Simulation summary

[TASK] Ga-site vacancy close to the Al2O3/In0.5Ga0.5As(001) interface (As-terminated substrate), 2.4 Å from interface 1 toward the In0.5Ga0.5As bulk, top As-terminated (001) In0.5Ga0.5As/Al2O3 boundary, bonds to 4 As (remark: one site in one model; one charge is only metastable; the defect moves or rebonds away from this site; includes a wider rearrangement of the stack; not converged with the cell's size; a lower state of another sort isn't counted; the same calculation in HSE06 missed its lab check): trap energy E_T − E_V for the +1/0 transition, with respect to the In0.5Ga0.5As valence band = 0.88 eV
[TASK] interstitial H in the near-interface region of a pseudomorphic In0.5Ga0.5As/InP(001) heterostructure, 3.1 Å deep on the In0.5Ga0.5As side of interface 1, q = +1 bonds to 1 As, q = -1 bonds to 1 Ga (remark: one site in one model; its depth differs with its charge; the same calculation in HSE06 missed its lab check): trap energy E_T − E_V for the +1/-1 transition, with respect to the In0.5Ga0.5As valence band = 0.70 eV
[TASK] an As vacancy near the interface of pseudomorphic In0.5Al0.5As on In0.5Ga0.5As(001), 9.5 Å into the In0.5Ga0.5As from interface 2, at a site bonded to 2 Ga + 2 In (remark: one site in one model; one charge is only metastable; not converged with the cell's size; the same calculation in HSE06 missed its lab check): trap energy E_T − E_V for the -1/-2 transition, with respect to the In0.5Ga0.5As valence band = 1.11 eV